Computed values

* reaction Rh(C2H4)2(Cp)* → Rh(cyclo[CCHCHCHCH])(C2H4)2* + H* on Rh(211) precovered with 7.9 O per nm², surface cell area 1.78 nm²: harmonic transition-state theory on rev-vdW-DF2 (remark: this method missed its lab check on clean surfaces' barriers; the barrier may be too high, as the path starts above the reactants' lowest state; may be too fast, as any rise to the separated fragments isn't counted) common logarithm of the reaction probability per surface collision from the gas phase at 300 °C, layer blocking not included -5.7
* reaction Ru(C2H5)Cp(CO)2* → Ru(C2H5)(CO)2* + (Cp)* on Ru(0001) precovered with 3.1 C2H5 per nm², surface cell area 1.59 nm²: harmonic transition-state theory on optB88-vdW//rev-vdW-DF2 (remark: the same calculation in rev-vdW-DF2 missed its lab check on clean surfaces' barriers; the barrier may be too high, as the path starts above the reactants' lowest state; the path may rise further; any barrier to entering the layer is left out; only an estimate, as no saddle converged; may be too fast, as any rise to the separated fragments isn't counted) common logarithm of the reaction probability per surface collision from the gas phase at 300 °C, layer blocking not included 0.0
* dissociation of adsorbed N2H4 into 2 adsorbed NH2 on Mo(110) with 12.5 preadsorbed CO per nm², surface cell area 1.12 nm²: harmonic transition-state theory on rev-vdW-DF2 (remark: this method missed its lab check on clean surfaces' barriers; any barrier to entering the layer is left out) common logarithm of the reaction probability per surface collision from the gas phase at 300 °C, layer blocking not included -1.9
* the reaction AlH2(acac)* → AlH2* + acac* on Ir(111), acac: acetylacetonate: harmonic transition-state theory on rev-vdW-DF2 (remark: this method missed its lab check on barriers; the barrier may be far too high, as the path may not begin at the reactant's lowest pose) log10 of the reaction probability per incident gas molecule at 300 °C 0.0